With DFT-PBEsol, we obtain for Pd₃V₂Nb (space group P4/mmm, tetragonal) an elastic constant C33 of 358.6 GPa, an elastic constant C44 of 130.9 GPa, a Drude plasma energy ħω_p averaged over directions of 5.683 eV, a ħω_p,ab of 5.823 eV, a bare c-axis plasma frequency ωp,c of 5.394 eV and a (ρλ)_avg over directions of 7.196 10⁻¹⁶ Ω m².

With DFT-r2SCAN, we obtain for BiCaNa (space group F-43m, cubic) an atomic volume of 34.9 Å³ per atom.

With DFT-r2SCAN, we obtain for Ga₂MgGeN₄ (space group I-42m, tetragonal) (remark: without LO-TO splitting) a highest Γ-point phonon frequency of 728 cm-1.

Calculations on ScCsTe₂ (space group R3m, rhombohedral) with PET-OMat-S+D3(BJ) (machine-learned potential) yield a K0 of 32 GPa.

With DFT-r2SCAN, we obtain for Sr4TeSe3 (space group P4/mmm) a static relative permittivity of 11.2.

With BEEF-vdW, we obtain for ordered Mg₀.₅Zn₀.₅SnO₃ (space group R3, rhombohedral) an enthalpy of formation of -1.85 eV per atom.

With vdW-DF3-opt1, we obtain for Zn₃Rh₂La (space group P6/mmm, hexagonal) an electronic density of states near the Fermi level (within about 0.2 eV) of 0.497 states/eV per atom.

With DFT-HSE06, we obtain for Bi₄Se₃O₄ (space group Amm2, orthorhombic) a calculated electronic band gap of 1.25 eV.